DFT (PBE) gives AlIn3O6 (R3) (+0.8% biaxial strain in the (0001) plane) a strain energy Es of 1.583 meV/atom and a ⟨σ∥⟩ (tension positive) of 2.785 GPa.

PET-OMat-S (machine-learned potential) predicts that CrMn3Ge4 (R3) (-3.6% uniaxial strain along [0001], other dimensions held) has a strain energy Es of 13.58 meV/atom and a uniaxial stress σ (positive in tension) of -8.600 GPa.

PET-OMAD-S (machine-learned potential) predicts that ZrSnHf2Si2O12 (C2) (-2% uniaxial strain along [010]) has a strain energy Es of 0.981 meV/atom and a uniaxial stress σ (positive in tension) of -0.742 GPa.

EAM (force field) gives Ni2AgCu3 (Pm) (+2.4% biaxial strain in the (001) plane) a strain energy Es of 6.958 meV/atom and a ⟨σ∥⟩ (tension positive) of 3.453 GPa.